{"compound": "LaAl12O19 (lanthanum aluminum oxide)", "space_group": "P63mc, no. 186", "method": "DFT-r2SCAN", "total magnetic moment per atom [μB per atom]": 0.02}
{"compound": "BaRhF6", "space_group": "R-3", "method": "DFT-r2SCAN", "total magnetic moment per atom [μB per atom]": 0.12}